We ran GGA-PBEsol on Ba4Ni3H12 (space group Im-3m) (wavelength: 555, thickness: 200) and found that its minimum plasma energy over polarizations is 2.49 eV, its plasma frequency anisotropy ω_p,mid/ω_p,max along the principal axes is 1, its optical transmission window width above the lowest-energy plasmon is 0.18 eV, its reflectance at 555 nm is 20 %, its Q_LSP (−ε′/ε″) at 555 nm is 0.00 and its CIE L* is 52.